Calculated properties

gaseous CoBr3, name: cobalt tribromide by ωB97X-D3(BJ) -> distance from the cobalt centre to a ligand bromine atom 2.223 Å, Br–Co–Br valence angle 120 deg
gaseous CoBr(CO), name: bromo(carbonyl)cobalt by ωB97X-D3(BJ) -> d(Co–Br) 2.278 Å, d(Co–C) 1.826 Å, bond angle ∠(Br–Co–C) 180 deg